We ran HISS on the (110) surface of Mo2 Pt1 Ti3 in P4/mmm, No. 123 (thickness t = 6.7 Å) and found that its work function Φ is 4.43 eV. When Li6Nb2O7 in P-1 is calculated with HSE06 (remark: doubtful: it includes the strain energy of another functional's geometry), the formation energy from the elements is -2.38 eV per atom. When substitutional Co on the Pt site in In4 Mg1 Pt1 in I4/mcm, No. 140 (1-in-4 replacement) is calculated with HSE06 (remark: doubtful: it includes the strain energy of another functional's geometry), the ΔE_sub is 2.97 eV. When the (110) surface of TiRu2Pt2Al3 in P4mm (10.9 Å film) is calculated with r2SCAN+SOC (remark: doubtful: it includes the strain energy of another functional's geometry), the specific surface energy is 1.83 J m-2.